Compound; Space group; Method; Result
PbI₂; I4₁/amd; r²SCAN+rVV10; magnetic moment 0.00 μ_B/atom
KBS₂; R3̄c; DFT-r2SCAN; "calculated density 1.90 g cm⁻³; formation energy with respect to competing phases -51 meV atom⁻¹; cohesive energy 4.26 eV per atom"